{"compound": "reaction in which H₂O₂ in water oxidizes the gallium–phosphorus bond of the GaP model cluster Ga(OH)₂(H₂O)-PH₂", "system": "1 M etchant, +3 explicit H2O, multi-step oxidation", "method": "PBE0-D3(BJ)/SMD//B3LYP-D4", "remark": "this method missed its lab check; the change with temperature is unreliable; the metal has fewer neighbors than in many solids, so may react far more easily than its film; the metal may hold too few waters; ωB97M-V's barriers on metals are below measured ones", "log₁₀(k_TST/s⁻¹) per bond (80 °C, [etchant] = 1 M)": -2.1}
{"compound": "water attack on cluster-modeled InP (In(OH)₂(H₂O)-PH₂) with In-P bond rupture in aqueous solution", "system": "pure-water hydrolysis, 3 explicit water molecules added", "method": "PBE0-D3(BJ)/SMD//B3LYP-D4", "remark": "this method missed its lab check; the change with temperature is unreliable; rough, as its top isn't a saddle; the metal has fewer neighbors than in many solids, so may react far more easily than its film; the metal may hold too few waters; ωB97M-V's barriers on metals are below measured ones", "log10(k_Eyring/s⁻¹) per bond at 80 °C in pure water": -3.2, "log10(k_Eyring/s⁻¹) per bond at 160 °C in pure water": -1.6}
{"compound": "Si-N cleavage reaction in the SiN_x wet etch by aqueous HF (model cluster Si(OH)₃-NHSi(OH)₃)", "system": "3 additional explicit H₂O, etchant at 1 mol L⁻¹, associative reaction path", "method": "PBE0-D3(BJ)/SMD//B3LYP-D4", "remark": "this method missed its lab check; the change with temperature is unreliable; ωB97M-V's Si-N barriers are far below those from measured etch rates", "log₁₀(k_TST/s⁻¹) per bond (80 °C, [etchant] = 1 M)": 4.5}
{"compound": "HF-promoted aqueous-phase hydrolysis of the Si-O linkage in the Si(OSiH₃)(OH)₂-OSiH₃ cluster representing SiO₂", "system": "3 additional explicit H₂O, etchant at 1 mol L⁻¹, associative reaction path", "method": "PBE0-D3(BJ)/SMD//B3LYP-D4", "remark": "this method missed its lab check; the change with temperature is unreliable", "log₁₀(k_TST/s⁻¹) per bond (80 °C, [etchant] = 1 M)": -2.1}
{"compound": "aqueous cleavage of the Si-O bond of Si(CH(CH3)2)(OH)2-OSiH3 (a cluster model of a low-k film or a silane's monolayer) by OH⁻", "system": "3 additional explicit H₂O, etchant at 1 mol L⁻¹, associative reaction path", "method": "r2SCAN-D4/SMD//B3LYP-D4", "remark": "this method missed its lab check; the change with temperature is unreliable", "log₁₀(k_TST/s⁻¹) per bond (80 °C, [etchant] = 1 M)": 3.8}
{"compound": "Si–O bond cleavage by aqueous H₂F₃⁻ in the low-k organosilicate cluster model Si(CH₃)(OH)₂-OSiH₃", "system": "3 additional explicit H₂O, etchant at 1 mol L⁻¹, associative reaction path", "method": "PBE0-D3(BJ)/SMD//B3LYP-D4", "remark": "this method missed its lab check; the change with temperature is unreliable", "log₁₀(k_TST/s⁻¹) per bond (80 °C, [etchant] = 1 M)": 2.4}
{"compound": "Si–O bond scission in Si(OH)₃-OSi(OH)₃, a molecular model of SiO₂, via acidic hydrolysis with H₃O⁺ in water", "system": "3 additional explicit H₂O, etchant at 1 mol L⁻¹, associative reaction path", "method": "PBE0-D3(BJ)/SMD//B3LYP-D4", "remark": "this method missed its lab check; the change with temperature is unreliable; probably too high, as the hydronium must stay beside the bond", "log₁₀(k_TST/s⁻¹) per bond (80 °C, [etchant] = 1 M)": -2.1, "log₁₀(k_TST/s⁻¹) per bond (160 °C, [etchant] = 1 M)": -1.3}
{"compound": "HF-induced Si–Si bond scission in the silicon model cluster SiH₂(OH)–Si(SiH₃)₃ in the aqueous phase", "system": "3 additional explicit H₂O, etchant at 1 mol L⁻¹, associative reaction path", "method": "ωB97M-V/C-PCM//B3LYP-D4", "remark": "this method missed its lab check; the change with temperature is unreliable", "log₁₀(k_TST/s⁻¹) per bond (80 °C, [etchant] = 1 M)": 1.6}
{"compound": "In–N bond scission in In(OH)₂(H₂O)-NH₂, a molecular model of InN, via acidic hydrolysis with H₃O⁺ in water", "system": "3 additional explicit water molecules, 1 M etchant, hydrolysis", "method": "LC-ωPBE-D3(BJ)/SMD//B3LYP-D4", "remark": "this method missed its lab check; the change with temperature is unreliable; the metal has fewer neighbors than in many solids, so may react far more easily than its film; the metal may hold too few waters; ωB97M-V's barriers on metals are below measured ones", "log₁₀(k_TST/s⁻¹) per bond (80 °C, [etchant] = 1 M)": 4.8, "log₁₀(k_TST/s⁻¹) per bond (160 °C, [etchant] = 1 M)": 6.4}
{"compound": "Si-Si bond cleavage in Si(OH)₃-SiH₃ (a cluster model of silicon) by F⁻ in aqueous solution", "system": "3 additional explicit H₂O, etchant at 1 mol L⁻¹, associative reaction path", "method": "ωB97M-V/C-PCM//B3LYP-D4", "remark": "this method missed its lab check; the change with temperature is unreliable", "log₁₀(k_TST/s⁻¹) per bond (80 °C, [etchant] = 1 M)": 5.4}
{"compound": "cleavage of the Hf–O bond of the hafnium silicate cluster model HfF₃-OSi(OH)₃ by HF₂⁻ in water", "system": "3 extra explicit H2O, [etchant] = 1 M, incoming ligand coordinates to the metal first", "method": "ωB97M-V/C-PCM//B3LYP-D4", "remark": "this method missed its lab check; the change with temperature is unreliable; the metal has fewer neighbors than in many solids, so may react far more easily than its film; the metal may hold too few waters; ωB97M-V's barriers on metals are below measured ones; forms with a further bridge, which can be much lower, were left out", "log₁₀(k_TST/s⁻¹) per bond (80 °C, [etchant] = 1 M)": 5.9}
{"compound": "HF-mediated Si–Sn bond scission in the SiGeSn model cluster SiH₂(OH)-SnH₃ in water", "system": "3 additional explicit H₂O, etchant at 1 mol L⁻¹, associative reaction path", "method": "ωB97M-V/C-PCM//B3LYP-D4", "remark": "this method missed its lab check; the change with temperature is unreliable", "log₁₀(k_TST/s⁻¹) per bond (80 °C, [etchant] = 1 M)": 1.4}
{"compound": "aqueous cleavage of the Sn-O bond of Sn(OH)3-OZn(OH)(H2O)2 (a cluster model of an oxide of In, Ga, Zn or Sn, such as IGZO or ITO) by HF", "system": "3 extra explicit H2O, [etchant] = 1 M, incoming ligand coordinates to the metal first", "method": "PBE0-D3(BJ)/SMD//B3LYP-D4", "remark": "this method missed its lab check; the change with temperature is unreliable; the metal has fewer neighbors than in many solids, so may react far more easily than its film; the metal may hold too few waters; ωB97M-V's barriers on metals are below measured ones; forms with a further bridge, which can be much lower, were left out", "log₁₀(k_TST/s⁻¹) per bond (80 °C, [etchant] = 1 M)": 5.4}
{"compound": "the aqueous cleavage of the In-O bond of In(OH)2(H2O)-OGa(OH)2(H2O) (a cluster model of an oxide of In, Ga, Zn or Sn, such as IGZO or ITO) by HF2⁻", "system": "3 further explicit waters, etchant at 1 mol/L, a path on which the metal first binds the new group", "method": "ωB97M-V/C-PCM//B3LYP-D4", "remark": "this method missed its lab check; the change with temperature is unreliable; the metal has fewer neighbors than in many solids, so may react far more easily than its film; the metal may hold too few waters; ωB97M-V's barriers on metals are below measured ones; forms with a further bridge, which can be much lower, were left out", "log₁₀(k_TST/s⁻¹) per bond (80 °C, [etchant] = 1 M)": 5.0}
{"compound": "Si-O scission by HF₂⁻(aq) in Si(OH)₃-OAl(OH)₂(H₂O) (Al silicate cluster)", "system": "3 additional explicit H₂O, etchant at 1 mol L⁻¹, associative reaction path", "method": "PBE0-D3(BJ)/SMD//B3LYP-D4", "remark": "this method missed its lab check; the change with temperature is unreliable; the metal has fewer neighbors than in many solids, so may react far more easily than its film; the metal may hold too few waters; forms with a further bridge, which can be much lower, were left out", "log₁₀(k_TST/s⁻¹) per bond (80 °C, [etchant] = 1 M)": 4.3}
{"compound": "water attack on cluster-modeled InSb (InCl₂(H₂O)-SbH₂) with In-Sb bond rupture in aqueous solution", "system": "pure-water hydrolysis, 3 explicit water molecules added", "method": "LC-ωPBE-D3(BJ)/SMD//B3LYP-D4", "remark": "this method missed its lab check; the change with temperature is unreliable; the metal has fewer neighbors than in many solids, so may react far more easily than its film; the metal may hold too few waters; ωB97M-V's barriers on metals are below measured ones", "log10(k_Eyring/s⁻¹) per bond at 80 °C in pure water": -3.5, "log10(k_Eyring/s⁻¹) per bond at 160 °C in pure water": -2.1}
{"compound": "aqueous cleavage of the Si-N bond of SiF-NH at a corner of the cage Si4(NH)6, whose other corners bear H (a cluster model of silicon nitride) by acid hydrolysis with H3O⁺", "system": "3 additional explicit H₂O, etchant at 1 mol L⁻¹, associative reaction path", "method": "r2SCAN-D4/SMD//B3LYP-D4", "remark": "this method missed its lab check; the change with temperature is unreliable; ωB97M-V's Si-N barriers are far below those from measured etch rates", "log₁₀(k_TST/s⁻¹) per bond (80 °C, [etchant] = 1 M)": 9.4, "log₁₀(k_TST/s⁻¹) per bond (160 °C, [etchant] = 1 M)": 8.2}
{"compound": "bond-cleaving attack of HF, accompanied by AcOH, on the Si–N bond of the Si3N4 cluster model Si(NH₂)₂(OH)-NHSiH₃ in water", "system": "3 additional explicit water molecules, 1 M preassociated etchant, associative pathway", "method": "r2SCAN-D4/SMD//B3LYP-D4", "remark": "this method missed its lab check; the change with temperature is unreliable; probably overstates the barrier, as another protonated group would leave first; a lower path may exist; ωB97M-V's Si-N barriers are far below those from measured etch rates", "log₁₀(k_TST/s⁻¹) per bond (80 °C, [preassociated etchant] = 1 M)": 4.9}
{"compound": "aqueous cleavage of the Ge-Ge bond of Ge(GeH3)(OH)2-GeH3 (a cluster model of germanium) by water (helped by F⁻)", "system": "3 extra explicit H2O, [etchant] = 1 M, direct route, no adduct", "method": "LC-ωPBE-D3(BJ)/SMD//B3LYP-D4", "remark": "this method missed its lab check; the change with temperature is unreliable; ωB97M-V's barriers for Ge and SiGe are far above those from measured etch rates", "log₁₀(k_TST/s⁻¹) per bond (80 °C, [etchant] = 1 M)": -8.3}
{"compound": "the aqueous cleavage of the Si-F bond of Si(OH)3-F by water (helped by NH4⁺)", "system": "3 further explicit waters, etchant at 1 mol/L, associative path", "method": "r2SCAN-D4/SMD//B3LYP-D4", "remark": "this method missed its lab check; the change with temperature is unreliable", "log₁₀(k_TST/s⁻¹) per bond (80 °C, [etchant] = 1 M)": 1.7}
{"compound": "the aqueous cleavage of the Si-O bond of Si(OH)2F-OSi(OH)3 (a cluster model of SiO2) by two HF", "system": "3 further explicit waters, etchant at 1 mol/L, its parts already together, associative path", "method": "LC-ωPBE-D3(BJ)/SMD//B3LYP-D4", "remark": "this method missed its lab check; the change with temperature is unreliable", "log₁₀(k_TST/s⁻¹) per bond (80 °C, [preassociated etchant] = 1 M)": 4.3}
{"compound": "aqueous reaction Zr(OH)₃-NH₂ + F⁻ (Zr–N cleavage, cluster model of an oxidized Zr nitride surface)", "system": "3 extra explicit H2O, [etchant] = 1 M, incoming ligand coordinates to the metal first", "method": "r2SCAN-D4/SMD//B3LYP-D4", "remark": "this method missed its lab check; the change with temperature is unreliable; the metal has fewer neighbors than in many solids, so may react far more easily than its film; the metal may hold too few waters; ωB97M-V's barriers on metals are below measured ones", "log₁₀(k_TST/s⁻¹) per bond (80 °C, [etchant] = 1 M)": 7.6}
{"compound": "Si-Si bond cleavage in SiH₂(OH)-Si(SiH₃)₃ (a cluster model of silicon) by F⁻ in aqueous solution", "system": "3 additional explicit H₂O, etchant at 1 mol L⁻¹, associative reaction path", "method": "LC-ωPBE-D3(BJ)/SMD//B3LYP-D4", "remark": "this method missed its lab check; the change with temperature is unreliable; B3LYP-D4 and ωB97M-V disagree, so the saddle may be misplaced", "log₁₀(k_TST/s⁻¹) per bond (80 °C, [etchant] = 1 M)": 2.1}
{"compound": "aqueous Si-N bond scission in Si(OH)₃-NH₂ (a cluster representing silicon nitride) by HF in the presence of H₃O⁺", "system": "3 additional explicit water molecules, 1 M preassociated etchant, associative pathway", "method": "r2SCAN-D4/SMD//B3LYP-D4", "remark": "this method missed its lab check; the change with temperature is unreliable; ωB97M-V's Si-N barriers are far below those from measured etch rates", "log₁₀(k_TST/s⁻¹) per bond (80 °C, [preassociated etchant] = 1 M)": 9.0}